Calculated properties

bond-breaking step MoOCl4* → MoCl4* + oxygen adatom on molybdenum (321) with a preadsorbed NH density of 10.8 nm⁻², 1.11 nm² of surface per periodic cell; RPBE//rev-vdW-DF2 (remark: the layer rearranges into a higher form than its reference, and a lower one may exist; only an estimate, as no saddle converged; the clean surface's value is doubtful); energy of the transition state less that on the clean surface, both relative to the gas: 3.34 eV
the reaction Ru(PhEt)(chd)* → Ru(cyclo[C(CH2CH2)CHCHCHCHCH])(chd)* + H* on Ru(10-15) precovered with 5.9 O per nm², 1.69 nm² cell, PhEt: ethylbenzene, chd: 1,3-cyclohexadiene; RPBE//rev-vdW-DF2 (remark: the layer rearranges into a higher form than its reference, and a lower one may exist; the search may have missed a lower arrangement of the layer; the clean surface was searched harder than the layer); energy of the transition state less that on the clean surface, both relative to the gas: 2.82 eV
reaction Ir(Me-amd)(CO)2* → Ir(Me-amd)(CO)* + CO* on Ir(111) precovered with 11.2 Al per nm², 1.61 nm² cell, Me-amd: N,N'-dimethylacetamidinate; r²SCAN+rVV10//rev-vdW-DF2 (remark: the same calculation in rev-vdW-DF2 missed its lab check on clean surfaces' barriers; the barrier may be far too high, as the path may not begin at the reactant's lowest pose; the surface itself rearranges; the search may have missed a lower arrangement of the layer; it binds differently on the clean surface); energy of the transition state less that on the clean surface, both relative to the gas: 1.25 eV
the reaction CH3CH(CH3)OH* → CH3C(CH3)OH* + H* on Rh(111) precovered with 1.9 (EtCp) per nm², 1.57 nm² cell; rev-vdW-DF2 (remark: this method missed its lab check on clean surfaces' barriers; it binds differently on the clean surface; the clean surface's cell may differ in width); energy of the transition state less that on the clean surface, both relative to the gas: 0.15 eV